Crystal  System  Functional  Remark  Result
dried non-crystalline SiO2 with strained, surface-exposed Si and free OH at an areal density of 1.4 nm⁻²  Si atom (in Cl5Si2; bonded to 2 Cl and Si, and to O of the surface) of reacted Si2Cl6 (split into Cl5Si2 (on O) and Cl (on Si)), coverage 0.69 per nm²  HSE06 ΔSCF on r²SCAN+rVV10 geometries  not checked against measurements; one small patch, and a learned potential made the glass; the surface is metastable, as it has a lower form; other products may be lower  Si 2p3/2 core-level shift (CLS) from the line of Si with bonds to 3 Cl and to Si in gas-phase Si2Cl6 -0.63 eV
bare Ru(0001) surface  Si atom (in SiH; bonded to H, and to 3 Ru of the surface; one of 2 alike) of reacted Si2H6 (split into H2Si2 (on Ru) and 4 × H (on Ru)), coverage 0.99 per nm²  PBEsol ΔSCF on r²SCAN+rVV10 geometries  not checked against measurements; other products may be lower  Si 2p3/2 core-level shift relative to Si bonded to 3 H and one Si in gas-phase Si2H6 after adding the work function of the adsorbate-free surface -1.96 eV
clean RuAl(110)  Si atom (in C2H7NSi; bonded to H and N, and to 2 Ru and Al of the surface) of reacted SiH3(NMe2) (split into C2H7NSi (on Al and Ru) and 2 × H (on Ru)), coverage 1.00 per nm²  r²SCAN ΔSCF on r²SCAN+rVV10 geometries  not checked against measurements; other products may be lower  core-level Si 2p3/2 binding-energy shift (relative to Si bonded to 3 H and N in gaseous SiH3(NMe2), after adding the adsorbate-free surface's work function) -2.72 eV; initial-state part of the Si 2p3/2 shift (relative to Si bonded to 3 H and N in gaseous SiH3(NMe2), after adding the adsorbate-free surface's work function) 0.74 eV; final-state (screening) part of the Si 2p3/2 shift (relative to Si bonded to 3 H and N in gaseous SiH3(NMe2), after adding the adsorbate-free surface's work function) -3.46 eV
hydroxylated α-Al2O3(0001), with 15.3 bridging OH per nm²  Si atom (in Cl5Si2; bonded to 2 Cl and Si, and to 3 O of the surface) of the adsorbed product of the step O-H* + Si2Cl6 → O-Si(SiCl3)Cl2* + HCl (SiCl3 = trichlorosilyl), coverage 0.73 per nm²  r²SCAN ΔSCF on r²SCAN+rVV10 geometries  not checked against measurements; the product may have lower forms  Si 2p3/2 core-level shift (CLS) from the line of Si with bonds to 3 Cl and to Si in gas-phase Si2Cl6 -2.85 eV; initial-state Si 2p3/2 CLS vs. Si with 3 Cl and one Si as nearest neighbors in Si2Cl6 vapor -1.87 eV; relaxation contribution to the Si 2p3/2 chemical shift, referenced to silicon bonded to 3 Cl and one Si in the free Si2Cl6 molecule -0.98 eV